First-principles data

crystal; space group; system; theory; result
YScN2; C2/m; -; GGA-PBEsol; ΔHf -1.9 eV/atom
SnAt2; P6_3mc, No. 186; isolated sheet, 2 layers thick; TASK; conduction band minimum below the vacuum level 3.1 eV
Au2CuZn4 (0001); R-3m, No. 166; film 13.6 angstroms in thickness; HSEsol; theoretical energy band gap 0.0 eV
Ni6SiS2; I4mm, No. 107; -; GGA-PBEsol; bulk elastic modulus 172 GPa